pair of neutral S and K atoms in vacuum, lowest state found, referenced to the free atoms
functional: scalar-relativistic LDA
remark: not checked against measurements
interaction energy at a separation of 1.6 Å: 5.667 eV
interaction energy at a separation of 1.8 Å: 1.244 eV
interaction energy at a separation of 2 Å: -1.110 eV
interaction energy at a separation of 2.2 Å: -2.276 eV

an isolated pair of neutral As atoms, lowest electronic state found, relative to the separate atoms
functional: scalar-relativistic r2SCAN
remark: not checked against measurements
interaction energy at a separation of 1.2 Å: 46.11 eV
interaction energy at a separation of 1.3 Å: 28.39 eV
interaction energy at a separation of 1.4 Å: 16.53 eV
interaction energy at a separation of 1.5 Å: 8.586 eV
interaction energy at a separation of 1.6 Å: 3.354 eV
interaction energy at a separation of 1.8 Å: -2.040 eV

pair of neutral Cu and As atoms in vacuum, lowest state found, referenced to the free atoms
functional: scalar-relativistic LDA
remark: not checked against measurements
interaction energy at a separation of 0.25 Å: 9776.7 eV
interaction energy at a separation of 0.3 Å: 6433.2 eV
interaction energy at a separation of 0.35 Å: 4280.6 eV
interaction energy at a separation of 0.4 Å: 2905.3 eV
interaction energy at a separation of 0.45 Å: 2051.3 eV
interaction energy at a separation of 0.5 Å: 1496.4 eV

pair of neutral B and Zn atoms in vacuum, lowest state found, referenced to the free atoms
functional: scalar-relativistic Hartree-Fock
remark: not checked against measurements
interaction energy at a separation of 0.35 Å: 851.6 eV
interaction energy at a separation of 0.4 Å: 616.7 eV
interaction energy at a separation of 0.45 Å: 453.8 eV
interaction energy at a separation of 0.5 Å: 334.2 eV
interaction energy at a separation of 0.6 Å: 180.7 eV
interaction energy at a separation of 0.7 Å: 102.8 eV

pair of neutral Rh and Ag atoms in vacuum, lowest state found, referenced to the free atoms
functional: scalar-relativistic ωB97M-V
remark: not checked against measurements
interaction energy at a separation of 2.4 Å: -1.598 eV

pair of neutral Mg and V atoms in vacuum, lowest state found, referenced to the free atoms
functional: scalar-relativistic PBE0
remark: not checked against measurements
interaction energy at a separation of 0.15 Å: 9672.4 eV
interaction energy at a separation of 0.2 Å: 5523.2 eV
interaction energy at a separation of 0.25 Å: 3470.3 eV
interaction energy at a separation of 0.3 Å: 2358.7 eV
interaction energy at a separation of 0.35 Å: 1656.1 eV
interaction energy at a separation of 0.4 Å: 1153.3 eV

an isolated pair of neutral V and Sb atoms, lowest electronic state found, relative to the separate atoms
functional: scalar-relativistic ωB97M-V
remark: not checked against measurements
interaction energy at a separation of 0.6 Å: 1061.7 eV
interaction energy at a separation of 0.7 Å: 613.7 eV
interaction energy at a separation of 0.8 Å: 380.4 eV
interaction energy at a separation of 0.9 Å: 248.7 eV
interaction energy at a separation of 1 Å: 166.4 eV
interaction energy at a separation of 1.1 Å: 111.4 eV

pair of neutral V and Hg atoms in vacuum, lowest state found, referenced to the free atoms
functional: scalar-relativistic PBE0
remark: not checked against measurements
interaction energy at a separation of 1.3 Å: 49.28 eV
interaction energy at a separation of 1.4 Å: 33.34 eV
interaction energy at a separation of 1.5 Å: 22.59 eV
interaction energy at a separation of 1.6 Å: 15.30 eV
interaction energy at a separation of 1.8 Å: 6.927 eV
interaction energy at a separation of 2 Å: 2.962 eV

pair of neutral F and Ti atoms in vacuum, lowest state found, referenced to the free atoms
functional: scalar-relativistic Hartree-Fock
remark: not checked against measurements
interaction energy at a separation of 0.4 Å: 887.3 eV
interaction energy at a separation of 0.45 Å: 651.4 eV
interaction energy at a separation of 0.5 Å: 474.2 eV
interaction energy at a separation of 0.6 Å: 251.6 eV
interaction energy at a separation of 0.7 Å: 139.5 eV
interaction energy at a separation of 0.8 Å: 81.48 eV

pair of neutral F and Co atoms in vacuum, lowest state found, referenced to the free atoms
functional: scalar-relativistic CCSD(T)
remark: not checked against measurements; less sure, as one determinant describes the pair poorly
interaction energy at a separation of 1.5 Å: -2.907 eV

an isolated pair of neutral Be and V atoms, lowest electronic state found, relative to the separate atoms
functional: scalar-relativistic ωB97M-V
remark: not checked against measurements
interaction energy at a separation of 0.7 Å: 86.43 eV
interaction energy at a separation of 0.8 Å: 50.99 eV
interaction energy at a separation of 0.9 Å: 30.25 eV
interaction energy at a separation of 1 Å: 18.48 eV
interaction energy at a separation of 1.1 Å: 11.92 eV
interaction energy at a separation of 1.2 Å: 8.250 eV

pair of neutral K and Te atoms in vacuum, lowest state found, referenced to the free atoms
functional: scalar-relativistic PBE0
remark: not checked against measurements
interaction energy at a separation of 2 Å: 3.755 eV
interaction energy at a separation of 2.2 Å: 0.861 eV
interaction energy at a separation of 2.4 Å: -0.694 eV
interaction energy at a separation of 2.6 Å: -1.481 eV

pair of neutral Mg and Lu atoms in vacuum, lowest state found, referenced to the free atoms
functional: scalar-relativistic LDA
remark: not checked against measurements
interaction energy at a separation of 2 Å: 3.183 eV
interaction energy at a separation of 2.2 Å: 1.595 eV
interaction energy at a separation of 2.4 Å: 0.636 eV
interaction energy at a separation of 2.6 Å: -0.076 eV
interaction energy at a separation of 2.8 Å: -0.442 eV
interaction energy at a separation of 3 Å: -0.593 eV

an isolated pair of neutral Ti and Au atoms, lowest electronic state found, relative to the separate atoms
functional: scalar-relativistic r2SCAN
remark: not checked against measurements; r2SCAN's free Ti atom has a configuration that isn't the lowest in CCSD(T)
interaction energy at a separation of 1 Å: 155.1 eV
interaction energy at a separation of 1.1 Å: 97.12 eV
interaction energy at a separation of 1.2 Å: 61.16 eV
interaction energy at a separation of 1.3 Å: 38.67 eV
interaction energy at a separation of 1.4 Å: 24.14 eV
interaction energy at a separation of 1.5 Å: 14.82 eV

pair of neutral S and Ni atoms in vacuum, lowest state found, referenced to the free atoms
functional: scalar-relativistic Hartree-Fock
remark: not checked against measurements
interaction energy at a separation of 0.2 Å: 8536.5 eV
interaction energy at a separation of 0.25 Å: 5344.5 eV
interaction energy at a separation of 0.3 Å: 3493.1 eV
interaction energy at a separation of 0.35 Å: 2352.4 eV
interaction energy at a separation of 0.4 Å: 1627.1 eV
interaction energy at a separation of 0.45 Å: 1164.5 eV

an isolated pair of neutral Se and La atoms, lowest electronic state found, relative to the separate atoms
functional: scalar-relativistic LDA
remark: not checked against measurements
interaction energy at a separation of 0.7 Å: 905.4 eV
interaction energy at a separation of 0.8 Å: 542.4 eV
interaction energy at a separation of 0.9 Å: 338.9 eV
interaction energy at a separation of 1 Å: 221.3 eV
interaction energy at a separation of 1.1 Å: 148.0 eV
interaction energy at a separation of 1.2 Å: 99.41 eV

an isolated pair of neutral V and I atoms, lowest electronic state found, relative to the separate atoms
functional: scalar-relativistic PBE0
remark: not checked against measurements
interaction energy at a separation of 1.3 Å: 51.62 eV
interaction energy at a separation of 1.4 Å: 34.52 eV
interaction energy at a separation of 1.5 Å: 22.69 eV
interaction energy at a separation of 1.6 Å: 14.41 eV
interaction energy at a separation of 1.8 Å: 4.584 eV
interaction energy at a separation of 2 Å: -0.137 eV

pair of neutral Na and Xe atoms in vacuum, lowest state found, referenced to the free atoms
functional: scalar-relativistic CCSD(T)
remark: not checked against measurements; the basis may hold a barely bound electron too tightly
interaction energy at a separation of 0.35 Å: 3002.1 eV

pair of neutral In and Re atoms in vacuum, lowest state found, referenced to the free atoms
functional: scalar-relativistic LDA
remark: not checked against measurements; lacks spin-orbit coupling, which matters here
interaction energy at a separation of 1.8 Å: 7.462 eV
interaction energy at a separation of 2 Å: 1.523 eV
interaction energy at a separation of 2.2 Å: -0.841 eV
interaction energy at a separation of 2.4 Å: -1.764 eV

pair of neutral F and Y atoms in vacuum, lowest state found, referenced to the free atoms
functional: scalar-relativistic ωB97M-V
remark: not checked against measurements
interaction energy at a separation of 0.45 Å: 980.8 eV
interaction energy at a separation of 0.5 Å: 733.2 eV
interaction energy at a separation of 0.6 Å: 423.0 eV
interaction energy at a separation of 0.7 Å: 242.6 eV
interaction energy at a separation of 0.8 Å: 139.3 eV
interaction energy at a separation of 0.9 Å: 81.15 eV

an isolated pair of neutral C and Ar atoms, lowest electronic state found, relative to the separate atoms
functional: scalar-relativistic PBE0
remark: not checked against measurements
interaction energy at a separation of 1.4 Å: 3.886 eV
interaction energy at a separation of 1.5 Å: 2.529 eV
interaction energy at a separation of 1.6 Å: 1.661 eV
interaction energy at a separation of 1.8 Å: 0.698 eV
interaction energy at a separation of 2 Å: 0.255 eV
interaction energy at a separation of 2.2 Å: 0.061 eV

pair of neutral Mg and Tc atoms in vacuum, lowest state found, referenced to the free atoms
functional: scalar-relativistic LDA
remark: not checked against measurements
interaction energy at a separation of 1.1 Å: 59.23 eV
interaction energy at a separation of 1.2 Å: 37.90 eV
interaction energy at a separation of 1.3 Å: 24.48 eV
interaction energy at a separation of 1.4 Å: 16.14 eV
interaction energy at a separation of 1.5 Å: 10.26 eV
interaction energy at a separation of 1.6 Å: 6.412 eV

an isolated pair of neutral Mg and Ar atoms, lowest electronic state found, relative to the separate atoms
functional: scalar-relativistic ωB97M-V
remark: not checked against measurements
interaction energy at a separation of 0.4 Å: 1056.1 eV
interaction energy at a separation of 0.45 Å: 785.8 eV
interaction energy at a separation of 0.5 Å: 580.5 eV
interaction energy at a separation of 0.6 Å: 333.2 eV
interaction energy at a separation of 0.7 Å: 205.7 eV
interaction energy at a separation of 0.8 Å: 135.9 eV

pair of neutral Si and Ca atoms in vacuum, lowest state found, referenced to the free atoms
functional: scalar-relativistic PBE0
remark: not checked against measurements
interaction energy at a separation of 0.45 Å: 896.0 eV
interaction energy at a separation of 0.5 Å: 666.6 eV
interaction energy at a separation of 0.6 Å: 398.8 eV
interaction energy at a separation of 0.7 Å: 260.2 eV
interaction energy at a separation of 0.8 Å: 179.1 eV
interaction energy at a separation of 0.9 Å: 121.9 eV